[r2SCAN] trigonal NbWSi3C5 (space group P3m1), neutral silicon-site vacancy (site 3 of 3), supercell size: 40 atoms: density of states within about 0.4 eV of the Fermi energy = 0.307 states/eV per atom
[vdW-DF-cx] MgV2O4 (space group P3m1), Sn substituting for V (site 6 of 6), 1 in 12: density of states within about 0.4 eV of the Fermi energy = 0.550 states/eV per atom, spin polarisation in the vicinity of the Fermi level = 84.23 %, total spin magnetic moment of the cell = 20.8 μ_B, largest local magnetic moment (spin contribution) = 1.766 μ_B
[MVS] Ta2NbRu4Co5 (space group Pm), neutral Ta vacancy (next to 6 Co and 6 Ru), 24-atom cell: density of states within about 0.4 eV of the Fermi energy = 1.327 states/eV per atom
[LDA] orthorhombic ordered Mg0.25Zn0.75Se0.25Te0.75 (space group Pmm2) (remark: doubtful: it includes the strain energy of another functional's geometry): heat of formation = -0.57 eV atom⁻¹
[r2SCAN] MgLaPt4Al2 (space group R-3m), neutral La-on-Mg antisite, 32-atom cell: density of states within about 0.4 eV of the Fermi energy = 0.387 states/eV per atom
[HSE06] hexagonal TiPdIn intermetallic (space group P63/mmc), (10-10)-oriented surface, slab thickness = 12.0 Å: E_vac − EF = 4.78 eV
[MACE-MPA-0 (machine-learned potential)] tetragonal TiNb3 intermetallic (space group P4/mmm): Hill shear modulus = 8.86 GPa, E_Hill = 26.02 GPa, elastic tensor component C11 = 153.7 GPa, elastic tensor component C12 = 147.1 GPa, elastic tensor component C13 = 111.9 GPa, elastic tensor component C33 = 159.6 GPa; vs experimental value: Ti0.25Nb0.75 (alloy, Im-3m): Young's modulus = 104 GPa (298 K, dynamic impact)
[vdW-DF3-opt2] tetragonal ordered Zr2.5Ti0.5Ir (space group P-4m2) (remark: doubtful: it includes the strain energy of another functional's geometry): heat of formation = -0.46 eV atom⁻¹
[rVV10] monoclinic Hf3VSe6Te2 (space group Pm) (remark: without LO-TO splitting): highest-frequency Γ mode without LO–TO splitting = 219 cm-1
[HSE06] cubic chromium gallium germanide (Cr6GaGe) (space group Pm-3), lead incorporated on the gallium sublattice, 1 out of 4 (remark: doubtful: it includes the strain energy of another functional's geometry): ΔE_sub = 3.12 eV
[WC] monoclinic CaGe2O5, gold incorporated on the germanium sublattice (4-fold site), 1 out of 8: total spin magnetic moment of the cell = 0.999 μ_B, largest local magnetic moment (spin contribution) = 0.262 μ_B
[HSE06] CrIrNi (space group P21/m), (010) surface, 10.4 Å film (remark: doubtful: it includes the strain energy of another functional's geometry): surface formation energy = 2.61 J/m²